Calculated properties

| Compound | Space group | Case | Functional | Mean distance from C to 3 Al neighbours (for the defect's C) [Å] |
|---|---|---|---|---|
| α-Al2O3 | R-3c | point defect C(O), q = -2, point group C1 | HSE06 at r2SCAN's lattice | 1.903 |